Computed values

compound  symmetry  method  remark  net spin moment [μB/atom]
CaCrF6  #148  HSE06  -  0.00
NaBaAs3O9·3H2O  #2  r2SCAN0  -  0.00
C7H2N2S2F3  #2  HSE06+D3  -  0.00
MnFe4Ge3  #6  r²SCAN  -  0.00
MnTa4S8  #194  r²SCAN  -  0.30
MgMo3S4  #2  r²SCAN  -  0.00
CeNiBiH2  P63/mmc  r²SCAN  the magnetic order is undecided  0.00
Nb2Pt3  #71  r²SCAN  -  0.00
barium monoferrite (BaFe2S4)  -  r²SCAN  -  0.00
BaSr5O6  C2/m  r²SCAN  -  0.00
Ta3BC2  #63  r²SCAN  -  0.00
LiCuTe  F-43m  r²SCAN  -  0.00